First-principles data

Hf2Mo2C3N (#47)
functional: PET-OMAD-S (machine-learned potential)
shear modulus (Hill average): 151.2 GPa
Young's modulus (Hill average): 381.4 GPa
Poisson's ratio (Hill average): 0.262
longitudinal speed of sound in a polycrystal: 6.472 km/s
transverse speed of sound in a polycrystal: 3.676 km/s
elastic Debye temperature: 545.2 K

Ba2AgAs (#225)
functional: BEEF-vdW
formation energy: -0.80 eV/atom

rhombohedral Ba2BiTaO6, at a pressure of 5 GPa
functional: r²SCAN
change in volume: -3.358 %

ordered CdS0.25Se0.5Te0.25 (#99)
functional: r²SCAN
calculated band gap: 0.00 eV